Simulation summary

DFT (r2SCAN) predicts that V₄CP₂N (P-3m1, #164) has an Im ε_inter at ħω = 3 eV of 16 and an Im ε_inter at ħω = 5 eV of 11.